Computed values

tetragonal AlFeGe (P4_2/mmc, #131) / r2SCAN meta-GGA / DOS near EF (about ±0.2 eV): 0.547 states/eV per atom / Voigt–Reuss–Hill shear modulus: 88.43 GPa / Young's modulus (Voigt–Reuss–Hill average): 221.5 GPa / relative total energy (P4/nmm phase taken as zero): 93.38 meV/atom / polycrystalline Poisson's ratio ν (Hill average): 0.252 / longitudinal wave velocity of the polycrystalline aggregate: 6.688 km/s
monoclinic Nb2PtTe6 (C2/m, #12) / r2SCAN+rVV10 (remark: doubtful: the k-mesh, or the interpolation on it, may be too coarse) / DOS near EF (about ±0.2 eV): 0.495 states/eV per atom
trigonal AgSbSn (P3m1, #156), +1% biaxial strain in the (0001) plane / HSE12s / DOS near EF (about ±0.2 eV): 0.371 states/eV per atom / average electron speed at the Fermi level: 8.841 10⁵ m/s
tetragonal CrMn3Mo4 (P4/mmm, #123), +1% biaxial strain in the (001) plane / mBEEF (remark: doubtful) / DOS near EF (about ±0.2 eV): 0.913 states/eV per atom / spin polarisation near the Fermi level: 36.39 % / largest atomic spin magnetic moment: 2.900 μ_B
Y3PdNiCuSi3 (P-6), +1.2% biaxial strain in the (0001) plane / HSE06 hybrid DFT / DOS near EF (about ±0.2 eV): 0.224 states/eV per atom / E(ε) − E(0): 2.586 meV/atom / average in-plane stress (tensile positive): 1.946 GPa
NpAu2Ge2 (I4/mmm) / GGA-PBEsol (remark: not the ground state; doubtful) / DOS near EF (about ±0.2 eV): 1.794 states/eV per atom
Ti2CoVSi2 (R3m) / GGA-PBEsol / DOS near EF (about ±0.2 eV): 0.603 states/eV per atom / spin polarisation near the Fermi level: -3.95 % / Voigt–Reuss–Hill shear modulus: 75.19 GPa / Young's modulus (Voigt–Reuss–Hill average): 194.6 GPa / elastic modulus C11: 283.7 GPa / elastic modulus C12: 132.7 GPa
tetragonal Ga5NiTaTi (P4/mmm, #123), on the lattice of TiTaNiAl5 / HSE12 / DOS near EF (about ±0.2 eV): 0.276 states/eV per atom / spin polarisation near the Fermi level: -15.32 % / largest atomic spin magnetic moment: 1.254 μ_B
Zn2SnSiBi4 (I-4) / GGA-PBEsol / DOS near EF (about ±0.2 eV): 0.085 states/eV per atom
rhombohedral As4Te3 (R-3m, #166), +1.6% biaxial strain in the (0001) plane / GGA-PBEsol / DOS near EF (about ±0.2 eV): 0.121 states/eV per atom / E(ε) − E(0): 4.068 meV/atom / average in-plane stress (tensile positive): 1.616 GPa
Nb6AlIn (Pm-3) / mBEEF / DOS near EF (about ±0.2 eV): 1.267 states/eV per atom
rhombohedral MnS2Te (R-3m, #166), +2% biaxial strain in the (0001) plane / HSE06 hybrid DFT / DOS near EF (about ±0.2 eV): 0.426 states/eV per atom / spin polarisation near the Fermi level: 49.51 % / largest atomic spin magnetic moment: 3.874 μ_B